Computed values

formula  symmetry  system  theory  remark  result
Al3Au2  P-3m1, No. 164  keeping the Pt2Al3 lattice  DFT-r2SCAN  -  ρ0λ along c 17.34 10⁻¹⁶ Ω m²
HfIrMgZn  F-43m, No. 216  -  PET-OMAD-S (machine-learned potential)  -  aggregate compressional wave velocity VP 4.126 km s⁻¹; vt (polycrystal) 1.978 km s⁻¹; Debye temperature from elastic constants 261.5 K
AlGa4InSb6  P3m1, No. 156  -  MACE-MPA-0 (machine-learned potential)  -  lowest ω_opt(Γ) (< 0 if imaginary) 27.23 cm-1
AlIr2Zn  Fm-3m, No. 225  -  HSEsol  -  calculated band gap 0.00 eV
N  P63/mmc, No. 194  P = 1.5 GPa  r²SCAN+D3(BJ)  doubtful: two programs disagree under rVV10  average volume per atom 17.1 Å^3/atom
Cl3H3S3TiZr2  Cm, No. 8  -  HSE06+D3(BJ)  -  calculated minimum direct energy gap 2.604 eV; reciprocal of the direction-averaged inverse hole effective mass 0.866 m₀; VRH shear modulus G 34.43 GPa; Young's modulus (Voigt–Reuss–Hill average) 85.65 GPa; Poisson's ratio from the Hill-averaged bulk and shear moduli 0.244
Hf2W3Mn  R-3m  on the lattice of Hf2Cr3Mn  DFT-PBEsol  -  DOS near EF (about ±0.2 eV) 0.629 states/eV per atom
B2O6PbSn  R-3, No. 148  uniaxial strain ∥ [0001]: +1%  DFT-PBEsol  without LO-TO splitting  ω_max(Γ) 1215 cm-1
ordered Mg0.5Zn0.25Cd0.25Te  Pm, No. 6  (001) in-plane biaxial strain of +2.4%, no out-of-plane cell relaxation  DFT-HSE06  -  calculated band gap 2.15 eV
Al3Ru  Cmcm, No. 63  keeping the NiAl3 lattice  r²SCAN+SOC  -  calculated band gap 0.00 eV
ordered Mg0.2Cd0.2Zn0.6S0.2Se0.8  Cm, No. 8  -  CAM-B3LYP  -  calculated band gap 5.01 eV
AlCu2Ni2  I4/mmm, No. 139  -1% equibiaxial strain in (001)  DFT-PBEsol  -  calculated band gap 0.00 eV
double perovskite Ba2MgO6Te  -  -  DFT (LDA)  doubtful  reciprocal of the direction-averaged inverse hole effective mass 1.140 m₀
Al2BNP2  Cm, No. 8  -  r²SCAN+D4  doubtful: it includes the strain energy of another functional's geometry  E_form -0.70 eV/atom
B2NP  Pmn21, No. 31  -2.25% [010] uniaxial strain, lateral dimensions fixed  GFN1-xTB (tight binding)  -  strain energy per atom 8.000 meV/atom; axial stress under uniaxial loading (tensile positive) -13.16 GPa
Al2LaSi2  P-3m1, No. 164  (0001) in-plane biaxial strain of +3%, no out-of-plane cell relaxation  DFT-PBEsol  -  DOS near EF (about ±0.2 eV) 0.390 states/eV per atom; strain energy per atom 18.67 meV/atom; ⟨σ∥⟩ (tension positive) 4.389 GPa